We ran ωB97X-D3(BJ) on gaseous NbH3⁻ (quartet, anion of: niobium trihydride) and found that its distance between the central Nb atom and a coordinating H atom is 1.872 Å, its H-Nb-H bond angle (min.) is 115 degrees and its maximum bond angle θ(H-Nb-H) is 116 degrees.